Formula	Symmetry	System	Method	Remark	Energy of N2's fragments side by side in RPBE [eV]
Co2FeGa	Fm-3m	(110) surface	RPBE	on (110), next to Co, Fe and Ga	0.25